compound; symmetry; case; method; work function [eV]
VMo (101) surface; #129; -; GGA-PBE; 4.14
Li4Sc5Po6Te4 (0001) surface; #164; -; r2SCAN+rVV10; 6.16
BaAgSb (001) surface; #129; -; r2SCAN+rVV10; 2.01
BaNiAs (10-12) surface; #194; non-spin-polarized; GGA-PBE; 3.10